{"formula": "Sc₂Pd₃Si₄", "sg": "Cmce, orthorhombic", "xc": "r²SCAN", "reflectance (450 nm) [%]": 48, "reflectance (550 nm) [%]": 51, "reflectance (633 nm) [%]": 53, "reflectance (650 nm) [%]": 53}
{"formula": "LuPa₂O₆", "sg": "Immm, orthorhombic", "xc": "r²SCAN", "reflectance (450 nm) [%]": 15, "reflectance (550 nm) [%]": 13, "reflectance (633 nm) [%]": 12, "reflectance (650 nm) [%]": 11}
{"formula": "SrPdIn", "sg": "Pbcm, orthorhombic", "xc": "r²SCAN", "reflectance (450 nm) [%]": 55, "reflectance (550 nm) [%]": 64, "reflectance (633 nm) [%]": 65, "reflectance (650 nm) [%]": 65}
{"formula": "La₄YC₁₀", "sg": "Fmmm, orthorhombic", "xc": "r²SCAN", "reflectance (450 nm) [%]": 15, "reflectance (550 nm) [%]": 71, "reflectance (633 nm) [%]": 87, "reflectance (650 nm) [%]": 88}
{"formula": "Ti₃AlO", "sg": "Cmcm, orthorhombic", "xc": "r²SCAN", "reflectance (450 nm) [%]": 50, "reflectance (550 nm) [%]": 53, "reflectance (633 nm) [%]": 52, "reflectance (650 nm) [%]": 51}
{"formula": "Sr2Mg2Cu", "sg": "C2/c", "xc": "r²SCAN", "reflectance (450 nm) [%]": 60, "reflectance (550 nm) [%]": 69, "reflectance (633 nm) [%]": 70, "reflectance (650 nm) [%]": 71}
{"formula": "La₂Ni₃CuGa₄", "sg": "P4̄m2, tetragonal", "xc": "r²SCAN", "reflectance (450 nm) [%]": 48, "reflectance (550 nm) [%]": 53, "reflectance (633 nm) [%]": 61, "reflectance (650 nm) [%]": 62}
{"formula": "Dy₂OsB₆", "sg": "Pbam, orthorhombic", "xc": "r²SCAN", "reflectance (450 nm) [%]": 45, "reflectance (550 nm) [%]": 44, "reflectance (633 nm) [%]": 44, "reflectance (650 nm) [%]": 44}
{"formula": "Ni₂RhZn₂", "sg": "C2/m, monoclinic", "xc": "r²SCAN", "reflectance (450 nm) [%]": 58, "reflectance (550 nm) [%]": 61, "reflectance (633 nm) [%]": 63, "reflectance (650 nm) [%]": 64}
{"formula": "Sr₃IrIn", "sg": "Pmmn, orthorhombic", "xc": "r²SCAN", "reflectance (450 nm) [%]": 50, "reflectance (550 nm) [%]": 44, "reflectance (633 nm) [%]": 45, "reflectance (650 nm) [%]": 46}
{"formula": "MnZnGa₂", "sg": "P4/mmm, tetragonal", "xc": "r²SCAN", "reflectance (450 nm) [%]": 64, "reflectance (550 nm) [%]": 62, "reflectance (633 nm) [%]": 65, "reflectance (650 nm) [%]": 65}
{"formula": "LiAu₆In", "sg": "P6̄m2, hexagonal", "xc": "r²SCAN", "reflectance (450 nm) [%]": 54, "reflectance (550 nm) [%]": 76, "reflectance (633 nm) [%]": 82, "reflectance (650 nm) [%]": 83}
{"formula": "Sr₂Cu₄GeP₃", "sg": "P4̄m2, tetragonal", "xc": "r²SCAN", "reflectance (450 nm) [%]": 34, "reflectance (550 nm) [%]": 32, "reflectance (633 nm) [%]": 41, "reflectance (650 nm) [%]": 42}
{"formula": "Ca₂Pt₂Cu", "sg": "Immm, orthorhombic", "xc": "r²SCAN", "reflectance (450 nm) [%]": 42, "reflectance (550 nm) [%]": 43, "reflectance (633 nm) [%]": 45, "reflectance (650 nm) [%]": 45}
{"formula": "Mg3PdAu", "sg": "Cmcm", "xc": "r²SCAN", "reflectance (450 nm) [%]": 67, "reflectance (550 nm) [%]": 70, "reflectance (633 nm) [%]": 71, "reflectance (650 nm) [%]": 72}
{"formula": "LaAl₁₂", "sg": "I4/mmm, tetragonal", "xc": "r²SCAN", "reflectance (450 nm) [%]": 83, "reflectance (550 nm) [%]": 84, "reflectance (633 nm) [%]": 84, "reflectance (650 nm) [%]": 84}
{"formula": "BaRhGa2", "sg": "Cmcm", "xc": "r²SCAN", "reflectance (450 nm) [%]": 39, "reflectance (550 nm) [%]": 49, "reflectance (633 nm) [%]": 57, "reflectance (650 nm) [%]": 60}
{"formula": "NiInGa", "sg": "F4̄3m, cubic", "xc": "r²SCAN", "reflectance (450 nm) [%]": 63, "reflectance (550 nm) [%]": 45, "reflectance (633 nm) [%]": 52, "reflectance (650 nm) [%]": 54}
{"formula": "Ca₅PtAg₂", "sg": "Pbam, orthorhombic", "xc": "r²SCAN", "reflectance (450 nm) [%]": 55, "reflectance (550 nm) [%]": 65, "reflectance (633 nm) [%]": 70, "reflectance (650 nm) [%]": 70}
{"formula": "Zr₆RhIn₂", "sg": "P6̄2m, hexagonal", "xc": "r²SCAN", "reflectance (450 nm) [%]": 49, "reflectance (550 nm) [%]": 49, "reflectance (633 nm) [%]": 53, "reflectance (650 nm) [%]": 53}
{"formula": "La₅IrSe₄", "sg": "I4/mmm, tetragonal", "xc": "r2SCAN+rVV10", "reflectance (450 nm) [%]": 25, "reflectance (550 nm) [%]": 26, "reflectance (633 nm) [%]": 21, "reflectance (650 nm) [%]": 20}
{"formula": "ThFe₄Al₈", "sg": "I4/mmm, tetragonal", "xc": "r²SCAN", "reflectance (450 nm) [%]": 53, "reflectance (550 nm) [%]": 54, "reflectance (633 nm) [%]": 55, "reflectance (650 nm) [%]": 55}
{"formula": "Ca₂NiAu", "sg": "Amm2, orthorhombic", "xc": "r²SCAN", "reflectance (450 nm) [%]": 54, "reflectance (550 nm) [%]": 56, "reflectance (633 nm) [%]": 55, "reflectance (650 nm) [%]": 55}
{"formula": "NdAu2Si2", "sg": "I4/mmm", "xc": "r²SCAN", "reflectance (450 nm) [%]": 50, "reflectance (550 nm) [%]": 49, "reflectance (633 nm) [%]": 49, "reflectance (650 nm) [%]": 50}
{"formula": "Sc₃PdCu₈", "sg": "P3m1, trigonal", "xc": "r²SCAN", "reflectance (450 nm) [%]": 51, "reflectance (550 nm) [%]": 51, "reflectance (633 nm) [%]": 55, "reflectance (650 nm) [%]": 55}
{"formula": "ErBi", "sg": "Fm-3m", "xc": "r2SCAN+rVV10", "reflectance (450 nm) [%]": 42, "reflectance (550 nm) [%]": 41, "reflectance (633 nm) [%]": 42, "reflectance (650 nm) [%]": 42}
{"formula": "Sc₃Zr₂TiN₆", "sg": "C2/m, monoclinic", "xc": "r²SCAN", "reflectance (450 nm) [%]": 15, "reflectance (550 nm) [%]": 21, "reflectance (633 nm) [%]": 68, "reflectance (650 nm) [%]": 71}
{"formula": "Zr₆SbN", "sg": "R3̄, rhombohedral", "xc": "r²SCAN", "reflectance (450 nm) [%]": 53, "reflectance (550 nm) [%]": 52, "reflectance (633 nm) [%]": 52, "reflectance (650 nm) [%]": 53}
{"formula": "BaInAl", "sg": "C2/m, monoclinic", "xc": "r²SCAN", "reflectance (450 nm) [%]": 61, "reflectance (550 nm) [%]": 58, "reflectance (633 nm) [%]": 58, "reflectance (650 nm) [%]": 57}
{"formula": "Y₃Zn₂Ga₇", "sg": "Cmmm, orthorhombic", "xc": "r²SCAN", "reflectance (450 nm) [%]": 58, "reflectance (550 nm) [%]": 59, "reflectance (633 nm) [%]": 58, "reflectance (650 nm) [%]": 58}
{"formula": "CaLa₂Ag₆", "sg": "P6/mmm, hexagonal", "xc": "r²SCAN", "reflectance (450 nm) [%]": 49, "reflectance (550 nm) [%]": 62, "reflectance (633 nm) [%]": 68, "reflectance (650 nm) [%]": 69}
{"formula": "AgAu6Al2", "sg": "C2/m", "xc": "r²SCAN", "reflectance (450 nm) [%]": 72, "reflectance (550 nm) [%]": 78, "reflectance (633 nm) [%]": 80, "reflectance (650 nm) [%]": 80}